compound, system, method, remark, result
β-Si3N4(0001) surface terminated with 6.0 NH2 and 6.0 NH per nm², "band of the antisymmetric C-H stretch of CH3 bonded to C (6 modes per cell) at the reacting site after the step N-H* + Hf(NEtMe)4 → N-Hf(NEtMe)3* + HNEtMe, 1.5 nm² cell", rev-vdW-DF2, the product may have lower forms, mean bond length ⟨r⟩ of the stretching bonds 1.102 Å
decomposition of chemisorbed or physisorbed CHC to surface-bound C2 and H on Al/Co-terminated CoAl(110), -, RPBE//rev-vdW-DF2, not checked against measurements; the program warned about an electronic state, energy of reaction with all species adsorbed separately 0.35 eV
"Al2O3(0001) (α phase, clean surface)", "N atom (in C4H12NSi; bonded to 2 C and Si, and to Al of the surface) of the adsorbed product of the step SiMe2(NMe2)2 → SiMe2(NMe2)* + NMe2*, coverage 0.73 per nm²", r2SCAN ΔSCF on r2SCAN+rVV10 geometries, "its lab check passed, but had no case like this; the product may have lower forms", nitrogen 1s ionisation energy referred to the adsorbate-free surface's vacuum level after calibration against a single measured line 404.61 eV
interstitial-type H defect near the boundary of non-crystalline Al2O3 on non-crystalline In3GaZn2O8, "3.3 Å into the amorphous In3GaZn2O8 from interface 2, bonded to 1 O at charge +1, bonded to 1 In + 1 Zn at charge -1, Fermi level at the VBM of amorphous In3GaZn2O8, against H2 molecules", r2SCAN meta-GGA, one site in one model; not checked against measurements, formation energy for a defect charge of +1 -1.73 eV; formation energy for a defect charge of -1 2.06 eV